First-principles data

H at an interstitial site in a-InGaZnO4, 168-atom supercell, sample 3 / DD-PBE0 (remark: a learned potential made the glass; not checked against measurements) / depth of the (+1/-1) level below the conduction band edge with each charge state at its most stable site and only the hydride counted at -1 -0.53 eV / +1/-1 transition level depth below the conduction band edge, from the global-minimum site of each charge state -0.12 eV
an O vacancy holding one H in amorphous In-Ga-Zn oxide (In:Ga:Zn = 1:2:1), mean over 4 sites with 1 In + 1 Ga + 1 Zn around the site / HSE06 (remark: a learned potential made the glass; not checked against measurements; the RPA puts such levels lower in energy; some of its traps are shallow in r2SCAN, and may ionise in a larger cell) / (+/−) transition level below the conduction band -0.54 eV / E_C − ε(+1/-1) after any downhill hop in each charge state -0.54 eV
amorphous gallium zinc oxide (1:2 Ga:Zn) with one O replaced by F, O site originally coordinated by Ga (1.92 Å) and three Zn (1.96, 1.99 and 2.09 Å) / HISS (remark: a learned potential made the glass; not checked against measurements; one site in one model; the ion has left its site, so it's more like an interstitial near a neutral vacancy; includes a lasting rearrangement of the glass) / (+/−) transition level below the conduction band 0.10 eV
N_O in amorphous In-Ga-Zn-O (In:Ga:Zn = 2:1:1), 4-fold O site, pre-defect distances 1.91/1.95 Å to Zn and 2.18/2.28 Å to In / HSE06 (relaxed in HSE06) (remark: a learned potential made the glass; not checked against measurements, and a related check on crystals missed; the RPA puts such levels lower in energy; one site in one model) / (+/−) transition level below the conduction band 0.86 eV
N on O's site in amorphous In-Ga-Zn oxide (In:Ga:Zn = 1:1:2), at an O site originally bonded to Zn at 1.98 Å, In at 2.11 Å, Zn at 2.13 Å, In at 2.21 Å / r2SCAN (remark: a learned potential made the glass; not checked against measurements, and a related check on crystals missed; a single hole may be bound too weakly; one site in one model) / (+/0) donor level below the conduction band 0.65 eV / (0/−) acceptor level below the conduction band 0.72 eV / (+/0) donor level above the valence band 0.64 eV / (0/−) acceptor level above the valence band 0.57 eV
Al adatom on free-standing monolayer h-BN / r²SCAN+rVV10 (remark: the conduction band edge is a weakly bound state; such values missed their lab check) / (+/0) donor level below the conduction band 3.27 eV / (0/−) acceptor level below the conduction band 0.43 eV
amorphous gallium zinc oxide (2:1 Ga:Zn) with one O replaced by N, O site, d(Ga–O) = 1.86, 1.92, 2.02 Å in the defect-free cell / HSE06 (remark: a learned potential made the glass; not checked against measurements, and a related check on crystals missed; the RPA puts such levels lower in energy; one site in one model; includes a lasting rearrangement of the glass) / (+/−) transition level below the conduction band 1.51 eV
amorphous indium zinc oxide (In:Zn = 1:2 in atomic ratio) with interstitial hydrogen, 156-atom supercell, sample 5 / r2SCAN (remark: a learned potential made the glass; not checked against measurements; the RPA puts such levels lower in energy; the trap may ionise in a larger cell) / +1/-1 transition level depth below the conduction band edge, from the global-minimum site of each charge state -0.96 eV
amorphous gallium zinc oxide (Ga:Zn = 1:1 in atomic ratio) with interstitial hydrogen, 162-atom supercell, sample 8 / HSE06 (remark: a learned potential made the glass; not checked against measurements; the RPA puts such levels lower in energy) / depth of the (+1/-1) level below the conduction band edge with each charge state at its most stable site and only the hydride counted at -1 -0.46 eV / +1/-1 transition level depth below the conduction band edge, from the global-minimum site of each charge state -0.46 eV
amorphous indium gallium oxide (In:Ga = 3:1 in atomic ratio) with interstitial hydrogen, average over sites / HSE06 (remark: a learned potential made the glass; not checked against measurements; the RPA puts such levels lower in energy; some of its traps are shallow in r2SCAN, and may ionise in a larger cell) / (+/−) transition level below the conduction band -0.98 eV / E_C − ε(+1/-1) after any downhill hop in each charge state -0.98 eV / depth of the (+1/-1) level below the conduction band edge with only the hydride included in charge state -1 -1.26 eV
interstitial O in amorphous In-Ga-Zn oxide (In:Ga:Zn = 3:1:1), at a site where it rests at charge 0 as a peroxide ion, with O bonded to Zn at 1.97 Å, Ga at 2.04 Å, and O bonded to In at 2.09 Å, In at 2.19 Å / DD-PBE0 (remark: a learned potential made the glass; not checked against measurements, and a related check on crystals missed; a single hole may be bound too weakly; one site in one model) / (0/−) acceptor level below the conduction band -0.06 eV / (−/2−) double acceptor level below the conduction band 1.46 eV / (0/−) acceptor level above the valence band 3.03 eV / (−/2−) double acceptor level above the valence band 1.51 eV
N on O's site in amorphous In-Zn oxide (In:Zn = 1:5), at an O site originally bonded to Zn at 1.93 Å, Zn at 1.99 Å, Zn at 2.04 Å, Zn at 2.07 Å / HSE06 (remark: a learned potential made the glass; not checked against measurements, and a related check on crystals missed; a single hole may be bound too weakly; one site in one model) / (+/0) donor level below the conduction band 0.04 eV / (0/−) acceptor level below the conduction band 0.47 eV / (+/0) donor level above the valence band 1.92 eV / (0/−) acceptor level above the valence band 1.49 eV